Calculations on monoclinic Mn₃FeP₄ (space group No. 6) with DFT (r2SCAN) yield an energy of the cheapest swap of two unlike atoms of 0.01 eV.